{"compound": "solid Cu(C8H13N2)2 (C8H13N2 has SMILES CN=C(C)C=C1CCC[N-]1)", "system": "molecular crystal, space group Pbca, 8 formula units per primitive cell, an ordered model of a disordered crystal", "method": "rev-vdW-DF2", "density [g/cm³]": 1.412, "shortest lattice constant [Å]": 10.612, "middle lattice constant [Å]": 14.861, "longest lattice constant [Å]": 20.156}
{"compound": "intact Zn–O bond near the amorphous Al₂O₃/amorphous InGa₃Zn₂O₈ interface", "system": "1.6 Å into the amorphous InGa3Zn2O8 from interface 1, total charge 0, reaction: Zn-O + H2O → Zn-OH + H-O", "method": "DFT-r2SCAN", "remark": "one path at one site in one model; the bonds that change differ from those named; only H's modes are counted; not checked against measurements", "zero-point correction to the forward barrier (with hydrogen) [eV]": -0.109, "zero-point correction to the forward barrier (with deuterium) [eV]": -0.077, "zero-point correction to the reverse barrier (with hydrogen) [eV]": -0.137, "zero-point correction to the reverse barrier (with deuterium) [eV]": -0.097, "zero-point correction to the reaction energy (with hydrogen) [eV]": 0.028, "zero-point correction to the reaction energy (with deuterium) [eV]": 0.020}
{"compound": "dried a-SiO₂ slab with a free OH coverage of 1.4 nm⁻² and strained Si exposed at the surface", "system": "surface O atom (bonded to Si, and to Hf of the adsorbate; 0.3 Å below the adsorbate-free surface's top heavy atom; one of 2 alike) beside reacted Hf(OMe)4 (split into C3H9HfO3 (on O and Si) and CH3O (on Si)), surface coverage 0.69 nm⁻²", "method": "r2SCAN+rVV10", "remark": "one small patch, and a learned potential made the glass; the surface is metastable, as it has a lower form; other products may be lower", "bond length O-Si [Å]": 1.58, "bond length O-Hf (to the adsorbate) [Å]": 2.03}
{"compound": "H_i in a-In-Ga-Zn-O (In:Ga:Zn = 2:1:2)", "system": "161-atom supercell, sample 1", "method": "r2SCAN + transition-state theory", "remark": "a learned potential made the glass; the activation energy is too high, to judge by measurements", "log10 of the defect's diffusivity in cm²/s (charge +1, at 100 °C)": -16.4, "log10 of the defect's diffusivity in cm²/s (charge +1, at 200 °C)": -13.0, "log10 of the defect's diffusivity in cm²/s (charge +1, at 300 °C)": -10.8, "log10 of the defect's diffusivity in cm²/s (charge +1, at 400 °C)": -9.3}
{"compound": "amorphous SiO₂ capped with amorphous HfO₂", "system": "Si atom (bonded to 3 O at 1.63 to 1.68 Å and 1 Si at 2.58 Å; 1.4 Å from the defect's centre; 2.0 Å into the amorphous SiO2 from the interface) at an O vacancy (charge 0; 3.1 Å into the amorphous SiO2 from the interface) in a stack", "method": "HSE06 ΔSCF", "remark": "atoms' shifts narrowly missed their lab check; one small model of the interface; the frozen core made Si's shifts 12% too large in test molecules", "core-level Si 2p binding-energy shift (relative to the mean line inside the amorphous SiO2 without the defect) [eV]": -0.35}
{"compound": "ferroelectric orthorhombic hafnium(IV) oxide", "system": "F–F defect pair (FO–FO), lowest-energy structure taken separately for each charge", "method": "DD-r2SCAN", "remark": "not checked against measurements", "relaxation volume (charge 0) [Å³]": 2.2, "slope of the formation energy with tensile biaxial strain in the (001) plane (charge 0) [meV/%]": 15, "slope of the formation energy with tensile strain under uniaxial stress along [100] (charge 0) [meV/%]": 2}
{"compound": "copper (Cu)", "space_group": "Fm-3m", "system": "Be substituting for Cu at an extrinsic stacking fault (ESF) on (111)", "method": "DFT-r2SCAN", "remark": "not checked against measurements", "segregation energy (on the site nearest the fault plane, negative if bound) [eV]": -0.012, "segregation energy (on the lowest site near the fault, negative if bound) [eV]": -0.036}
{"compound": "free-standing Hf₀.₅Zr₀.₅O₂ slab (parent phase: tetragonal P42/nmc, orientation: (001), cation layers: 6)", "system": "1 HF adsorbed on each side of the slab per 26 Å² cell, Hf and Zr on alternating planes, indexed to a 3.6 × 3.6 × 5.2 Å bulk cell", "method": "r2SCAN+rVV10", "remark": "not checked against measurements; the film left that phase as it relaxed, and what it became depends on the search", "change from the bulk in the spacing between cation layers 1 and 2 (counted from the surface, mean of both faces) [%]": 1.6, "change from the bulk in the spacing between cation layers 2 and 3 (counted from the surface, mean of both faces) [%]": 1.2, "change from the bulk in the spacing between cation layers 3 and 4 (counted from the surface, mean of both faces) [%]": 1.5}
{"compound": "a-In–Ga–Zn–O with cation ratio In:Ga:Zn = 2:1:1", "system": "Ga atom (bonded to 4 O at 1.82 to 1.87 Å), quenched sample no. 4, free of defects", "method": "HSE06 on r2SCAN geometries", "remark": "such values missed their lab check; a learned potential made the glass", "quadrupole coupling C_Q of ⁷¹Ga [MHz]": 9.8}
{"compound": "the aqueous cleavage of the Si-O bond of SiF3-OSO2OH (a cluster model of SiO2 in sulfuric acid) by F⁻", "system": "3 further explicit waters, etchant at 1 mol/L, associative path", "method": "r2SCAN-D4/SMD//B3LYP-D4", "remark": "this method missed its lab check; in ωB97M-V/SMD it lies below a neighboring minimum, so is no barrier from that side", "Gibbs energy of the third transition state relative to the separated reactants (2 H transfers, 25 °C) [kJ/mol]": -120.7}
{"compound": "bare Rh(111) slab", "system": "Cl atom (bonded to 3 Rh of the surface) of reacted SiMe3Cl (split into C2H6Si (on Rh), CH3 (on Rh) and Cl (on Rh)), surface coverage 1.01 nm⁻²", "method": "RPBE ΔSCF on r2SCAN+rVV10 geometries", "remark": "not checked against measurements; other products may be lower", "core-level Cl 2p3/2 binding-energy shift (relative to Cl bonded to Si in gaseous SiMe3Cl, after adding the adsorbate-free surface's work function) [eV]": -1.66}
{"compound": "Zn at the Σ19 (116)[1-10] symmetric tilt grain boundary in bcc Mo", "system": "one solute atom per 0.61 nm²", "method": "DFT-r2SCAN", "remark": "only its sign was checked against measurements", "Rice-Wang change in the work of separation per solute atom (negative if embrittling) (solute left where the cleavage finds it) [eV]": -0.75, "change in the work of separation per area (solute left where the cleavage finds it) [J/m²]": -0.20}
{"compound": "an isolated pair of neutral N and Mo atoms", "system": "lowest electronic state found, relative to the separate atoms", "method": "scalar-relativistic Hartree-Fock", "remark": "not checked against measurements", "interaction energy (0.15 Å apart) [eV]": 9692.1, "interaction energy (0.2 Å apart) [eV]": 5710.6, "interaction energy (0.25 Å apart) [eV]": 3635.3, "interaction energy (0.3 Å apart) [eV]": 2389.4, "interaction energy (0.35 Å apart) [eV]": 1624.8, "interaction energy (0.4 Å apart) [eV]": 1143.1}
{"compound": "amorphous Ga-Zn oxide (Ga:Zn = 1:5)", "system": "Zn atom (bonded to 5 O; 3.84 Å from the defect) at interstitial H (charge -1; as H on metal; nearest metals Zn at 1.6 Å, Zn at 1.8 Å, Zn at 1.9 Å, Zn at 3.3 Å and Zn at 3.4 Å)", "method": "HSE06 on r2SCAN geometries", "remark": "such values missed their lab check; a learned potential made the glass; usually not the lowest form at this charge", "quadrupole coupling C_Q of ⁶⁷Zn [MHz]": -16.9}
{"compound": "CaF2", "space_group": "Fm-3m", "system": "cleavage on the (311) plane, fluorite-type structure, a corrugated cut whose sides interlock by 0.82 Å, with F outermost on both sides", "method": "HSE06 on r2SCAN geometries", "remark": "not checked against measurements", "relaxed work of separation (both faces together, in the 1×1 cell) [J/m²]": 1.377}
{"compound": "reaction 2 Co(iPr-dad)2(g) + 9 Al(CH3)3(g) + 49/6 H2(g) → Co2Al9(s) + 76/9 CH3CHCH2(g) + 8 HCN(g) + 77/3 CH4(g)", "system": "iPr-dad: 1,4-diisopropyl-1,4-diazabutadiene", "method": "ωB97M(2) with measured sublimation enthalpies and rev-vdW-DF2's formation energy of the solid", "remark": "the same calculation in ωB97M-V missed its lab check", "reaction enthalpy at 298 K [eV]": -4.81}